Simulation summary

Task: estimate the r2SCAN+rVV10 result for a shorted capacitor of tetragonal (P4mm) KNbO3 (001) between Ir(001) electrodes (17 cation planes thick, ending in NbO2, fcc Ir strained to fit the film, abrupt single-domain model) (remark: not checked against measurements; sensitive to the k-mesh; carriers spilled into the film in r2SCAN+rVV10, so barriers and fields reflect a pinned band edge, not the interface).
Answer: out-of-plane electric field in the film (negative if it opposes the polarization) -2.3 MV/cm

Task: estimate the LDA on r2SCAN+rVV10 geometries result for tetragonal-phase (P4mm) BaTiO$_3$(001) with RuO$_2$-terminated SrRuO$_3$(001) top and bottom contacts shorted together (17 cation planes thick, ending in BaO, cubic perovskite SrRuO3 strained to fit the film, abrupt single-domain model, with La in place of all the outermost cations at its top interface, polarized away from the top interface) (remark: not checked against measurements; sensitive to spin; a band edge is near the Fermi level in r2SCAN+rVV10, so carriers may spill into the film).
Answer: out-of-plane electric field in the film (negative if it opposes the polarization) -0.7 MV/cm

Task: estimate the LDA on r2SCAN+rVV10 geometries result for (0001)-oriented wurtzite GaN between short-circuited (110)-oriented NiAl electrodes (t$_{FE}$ = 8 cation layers, NiAl (CsCl type) strained to match the FE, single domain, abrupt metal/FE interfaces) (remark: not checked against measurements; a band edge is near the Fermi level in r2SCAN+rVV10, so carriers may spill into the film).
Answer: out-of-plane electric field in the film (negative if it opposes the polarization) 4.2 MV/cm

Q: What does r2SCAN+rVV10 give for a wurtzite-phase Al$_{0.67}$Sc$_{0.33}$N (0001) layer between two grounded Co-terminated CoAl (001) contacts (thickness 8 cation layers, zigzag-chain ordering of the minority cation, CoAl in the CsCl structure strained to the film's in-plane lattice, single domain, abrupt interfaces) (remark: not checked against measurements; sensitive to spin)?
A: The out-of-plane electric field in the film (negative if it opposes the polarization) is -7.2 MV/cm.